We ran r2SCAN+rVV10 on γ-CuI in F-43m and found that its density-of-states mass of the electrons is 0.18 mₑ, its electron mass in the lightest direction is 0.19 mₑ, its electron mass in the heaviest direction is 0.19 mₑ, its electrons' distance to the next band at their edge is 3.51 eV, its density-of-states mass of the holes is 2.16 mₑ and its hole mass in the lightest direction is 0.79 mₑ. When it is measured, the electron mass is 0.33 m_e (from emission band temperature shift, exciton-electron collision emission) and the hole mass is 1.4 m_e (γ). We ran r2SCAN on LiNb2O4H in R-3m and found that its density-of-states mass of the electrons is 5.22 mₑ, its electron mass in the lightest direction is 1.44 mₑ, its electron mass in the heaviest direction is 1.98 mₑ, its electrons' distance to the next band at their edge is 0.47 eV, its density-of-states mass of the holes is 0.75 mₑ and its hole mass in the lightest direction is 0.56 mₑ. When zinc bromide in R-3m is calculated with r2SCAN+D4, the density-of-states mass of the electrons is 1.11 mₑ, the electrons' least distance to the next band, among the states near their edge is 2.84 eV, the electron mass in the lightest direction is 0.46 mₑ, the electron mass in the heaviest direction is 0.69 mₑ, the electrons' distance to the next band at their edge is 2.93 eV and the density-of-states mass of the holes is 7.20 mₑ. When Cu3AuI4 in P-43m is calculated with r2SCAN+D4, the density-of-states mass of the electrons is 0.17 mₑ, the electrons' least distance to the next band, among the states near their edge is 1.26 eV, the electron mass in the lightest direction is 0.17 mₑ, the electron mass in the heaviest direction is 0.17 mₑ, the electrons' distance to the next band at their edge is 1.32 eV and the density-of-states mass of the holes is 2.25 mₑ. We ran r2SCAN on SrZnInP2 in R-3m and found that its density-of-states mass of the electrons is 0.442 mₑ, its electron mass in the lightest direction is 0.156 mₑ, its electron mass in the heaviest direction is 6.051 mₑ, its electrons' distance to the next band at their edge is 0.59 eV, its density-of-states mass of the holes is 0.364 mₑ and its hole mass in the lightest direction is 0.126 mₑ. We ran r2SCAN+rVV10 on Mg3Ga4Se4S5 in P-3m1 and found that its density-of-states mass of the electrons is 0.20 mₑ, its electron mass in the lightest direction is 0.15 mₑ, its electron mass in the heaviest direction is 0.48 mₑ, its electrons' distance to the next band at their edge is 0.25 eV, its density-of-states mass of the holes is 5.05 mₑ and its hole mass in the lightest direction is 1.61 mₑ. When CsCu3S2 in P-3m1 is calculated with r2SCAN+rVV10, the density-of-states mass of the electrons is 1.24 mₑ, the electron mass in the lightest direction is 0.39 mₑ, the electron mass in the heaviest direction is 0.67 mₑ, the electrons' distance to the next band at their edge is 1.86 eV, the density-of-states mass of the holes is 1.54 mₑ and the hole mass in the lightest direction is 0.71 mₑ. We ran r2SCAN+rVV10 on Rb2Cr3Se4 in Cm and found that its density-of-states mass of the electrons is 1.42 mₑ, its electron mass in the lightest direction is 0.67 mₑ, its electron mass in the heaviest direction is 4.68 mₑ, its electrons' distance to the next band at their edge is 0.80 eV, its density-of-states mass of the holes is 2.70 mₑ and its hole mass in the lightest direction is 0.75 mₑ.